crystal & system & theory & remark & Hf 4f7/2 core-level binding energy (CLBE, from the surface's pre-adsorption vacuum level, aligned to one measured peak) [eV] \\
\hline
hydroxylated m-HfO2(-111) with terminal and bridging OH coverages of 2.3 and 2.3 nm⁻² & surface Hf atom (bonded to 6 O and H; 1.6 Å below the adsorbate-free surface's top heavy atom) beside the adsorbed product of the step O-SiH2(NEt2)* + H2O → O-SiH2(OH)* + HNEt2 (earlier: SiH2(NEt2)2 binds at O-H and loses NEt2 as HNEt2), coverage = 0.76/nm2 & HSE06 ΔSCF on r2SCAN+rVV10 geometries & its lab check passed, but had no case like this; its calibration, in a metal, may not carry over; the product may have lower forms; less sure for a transition metal in a compound & 21.34 \\